At the r²SCAN+rVV10 level, a self-supporting (011)-cut sheet of orthorhombic HfO2 (polar space group Pmn2_1, No. 31) made up of 5 layers of cations (indexed on a 3.4 × 5.1 × 3.8 Å cell, at -1.5% biaxial strain, bare, faces named by its polarization as cut) (remark: not checked against measurements; the film left that phase as it relaxed, and what it became depends on the search) shows a surface excess stress per side of the slab, parallel to the 6.71 Å cell axis (negative if compressive) of 5.61 N/m, a half the slab's total excess 2D stress perpendicular to the 6.71 Å lattice vector (tensile positive) of 0.17 N/m and a magnitude of the excess shear stress per face along the 6.71 Å cell edge of 1.83 N/m.